Computed values

We ran r2SCAN+rVV10//rev-vdW-DF2 on Al(CH3)3 adsorbed on the Ru(0001) surface with 2.5 preadsorbed acetylacetonate ligands per nm² (1.59 nm² cell, acac: acetylacetonate) (remark: the same calculation in rev-vdW-DF2 missed its lab check on clean surfaces; an adsorbed state may be short-lived; the clean surface's cell may differ in width; it binds differently on the clean surface) and found that its change in adsorption energy from the clean surface (positive if weaker) is 1.10 eV.